Computed values

We ran r²SCAN on LuSb₃O₉ in P2₁/m and found that its shear modulus G is 92 GPa and its Young modulus is 231 GPa. We ran r²SCAN on Ta₂NbC₃ in I4/mmm and found that its shear modulus G is 229 GPa and its Young modulus is 557 GPa. We ran r²SCAN on Ni₃Sb in Pm3̄m and found that its shear modulus G is 67 GPa and its Young modulus is 180 GPa. When K6NaCu7Te7 in P63/m is calculated with r2SCAN+rVV10, the shear modulus G is 22 GPa and the Young modulus is 54 GPa. When TiTaC in P1̄ is calculated with PBEsol, the shear modulus G is 109 GPa and the Young modulus is 277 GPa. We ran r²SCAN on NiCu₂Al₃ in P3̄m1 and found that its shear modulus G is 68 GPa and its Young modulus is 178 GPa. When NaRhSn in Pnma is calculated with r²SCAN, the shear modulus G is 22 GPa and the Young modulus is 61 GPa. When Y2Si3O3N4 in P-421m is calculated with PBEsol, the shear modulus G is 96 GPa and the Young modulus is 241 GPa. We ran r2SCAN+rVV10 on In2TeSe in P-6m2 and found that its shear modulus G is 14 GPa and its Young modulus is 36 GPa. We ran r²SCAN on Ag2BiCuAl4O12 in Immm and found that its shear modulus G is 136 GPa and its Young modulus is 338 GPa. When Y₆Ge₄SiTe in Pmmn is calculated with r²SCAN, the shear modulus G is 48 GPa and the Young modulus is 118 GPa. When CsRb₃Y₄Ti₆O₂₀ in P1 is calculated with r²SCAN, the shear modulus G is 45 GPa and the Young modulus is 111 GPa. We ran r²SCAN on YScC in R3 and found that its shear modulus G is 44 GPa and its Young modulus is 111 GPa. We ran r²SCAN on TiCoRu₂Al₂ in P3̄m1 and found that its shear modulus G is 117 GPa and its Young modulus is 296 GPa. We ran r²SCAN on Rh₂ZnTe in P4/nmm and found that its shear modulus G is 24 GPa and its Young modulus is 61 GPa. We ran r²SCAN on Nb11VB23H in P1 and found that its shear modulus G is 222 GPa and its Young modulus is 530 GPa.